r2SCAN predicts that FeThTe (F-43m) (spin-restricted) has a density of 10.16 g/cm³ and a cohesive energy of 4.64 eV/atom.